TiCoSi [P-62m], +1% biaxial strain in the (0001) plane / DFT-LDA / density of states within about 0.2 eV of the Fermi level: 0.847 states/eV per atom
LaTeCl [P4/nmm], [110] axis strained by -3.6%, remaining dimensions unchanged / GGA-PBEsol (remark: doubtful: the gap is so narrow that the bands may be inverted) / mean electron mass: 0.38 electron masses
ZrNi4Zn [F-43m] / r²SCAN / density of states within about 0.2 eV of the Fermi level: 0.584 states/eV per atom
TiTaSe4 [P-6m2] / PBE+D3(BJ) / calculated band gap: 0.00 eV